With r2SCAN+rVV10, we obtain for initially unpassivated iridium (111) surface with iodine adsorbed to an areal density of 1.3 atoms/nm² (0.76 nm^2 surface supercell) (remark: from a provisional projection) a ⟨ICOHP⟩ of the I–Ir bonds of an fcc-site I adatom bonded to 3 Ir of -1.90 eV and an ICOBI_avg(I–Ir) for fcc-hollow I adatoms each bound to 3 Ir of 0.33.